Computed values

Formula & Space group & System & Functional & Remark & Result \\
\hline
TaSi2 (tantalum disilicide) & P6_222 & N interstitial migration, [001] direction, where diffusivity is lowest & r2SCAN + harmonic transition-state theory & not checked against measurements; a lower path may have been missed & log10 diffusivity (m²/s, T = 100 °C) -21.7; log10 diffusivity (m²/s, T = 400 °C) -14.6; log10 diffusivity (m²/s, T = 800 °C) -11.4; apparent activation energy of the diffusion coefficient at 400 °C 1.17 eV; base-10 logarithm of the Arrhenius prefactor for diffusion in m²/s at 400 °C -5.9 \\
the reaction Zr(Cp)* → Zr(cyclo[CCHCHCHCH])* + H* on Al-terminated D023-ZrAl3(110) & - & - & optB88-vdW//rev-vdW-DF2 & this method puts whole depositions too far uphill & surface reaction energy ΔE, each adsorbate in its own cell 0.58 eV \\
orthorhombic germanium selenide & - & Bi replacing Se & r2SCAN+rVV10 with HSE06 band edges & a further charge may be stable; this method missed its lab check & highest stable defect charge state 1 e; lowest stable charge state -1 e \\
zinc-blende InP & F-43m & C on P's site next to a vacancy of P, charge +1, spin 1/2, about Cs symmetry, nucleus: In with 3 P at 2.52 Å, 4.43 Å from the atom with the most spin, mean of 2 alike & HSE06 & this charge is never the stable one; the isotropic part lacks core polarization & ¹¹⁵In isotropic hyperfine constant 88.8 MHz; ¹¹⁵In dipolar hyperfine coupling T (A∥ = A_iso + 2T) 37.2 MHz \\